DFT results

## marcasite FeS2 (Pnnm, No. 58), +1.6% [001] uniaxial strain
r2SCAN meta-GGA results
hole mass (harmonic mean over directions): 0.917 m_e
energy relative to the unstrained cell: 2.650 meV/atom
uniaxial stress, positive in tension: 4.307 GPa

## CuCo2AlO4 (C2/m, No. 12)
PET-OMAD-S (machine-learned potential) results
shear modulus (Hill average): 79.61 GPa
Young's modulus (Hill average): 209.4 GPa

## MnCoNi2 (Pmmm, No. 47), -2.4% [100] uniaxial strain
DFT (PBEsol) results
density of states within about 0.4 eV of the Fermi level: 1.290 states/eV per atom
largest spin moment on one atom: 2.767 μB
energy relative to the unstrained cell: 6.029 meV/atom
uniaxial stress, positive in tension: -7.668 GPa

## Hf3N4 (I-43d, No. 220)
rev-vdW-DF2 results
remark: doubtful: it includes the strain energy of another functional's geometry
formation energy: -1.8 eV per atom

## InGa2Al3As6 (P31m)
MACE-MPA-0 (machine-learned potential) results
formation energy: -0.4 eV per atom

## LiGe3O4 (Cmmm, No. 65), under 20 GPa pressure
DFT (PBE) results
volume: 10 Å³ per atom

## CuInO2 (P4mm, No. 99)
DFT (PBEsol) results
lattice constant a: 3.936 Å
lattice constant c: 3.112 Å
density: 7.244 g/cm³
mean distance to the nearest neighbour: 2.055 Å

## EuTl2 (P63/mmc, No. 194)
DFT (PBEsol) results
formation energy: -0.4 eV per atom